First-principles data

DFT (PBEsol) gives the band of the C-C stretch of CH bonded to two C and Ru (mixed with the bend of CH bonded to two C and Ru; scissor of CH2 bonded to two C; the higher in wavenumber of 2 such; one mode per cell) at the reacting site after the step Ru(chd)(CO)3 → Ru(chd)(CO)2* + CO (chd = 1,3-cyclohexadiene) on (101)-oriented alpha-cristobalite SiO2 with 4.9 Q3 Si-OH surface sites per nm² (1.6 nm² cell) (remark: not checked against measurements; the product may have lower forms) an infrared intensity (per cell, field normal to the surface) of 0.0 km/mol.
DFT (PBEsol) gives the band of the antisymmetric C-H stretch of CH3 bonded to three Mo (the higher in wavenumber of 2 such; one mode per cell) at the reacting site after the step AlMe3 → AlMe2* + Me* on clean Mo(110) surface (1.1 nm² cell) (remark: not checked against measurements; the product may have lower forms) an infrared intensity (per cell, field normal to the surface) of 0.3 km/mol.